{"formula": "H/Si(110) surface, H-covered everywhere but the reaction site", "case": "reaction SiCl4(g) → SiCl3* + Cl* (dissociative adsorption) at two top atoms that surface each other across a trough (bare Si and bare Si), periodic surface cell, 1.25 nm²", "xc": "r2SCAN+rVV10", "r(Si-Si), bond formed, in the product geometry [Å]": 2.39, "d_Cl-Si (new bond, final state) [Å]": 2.08}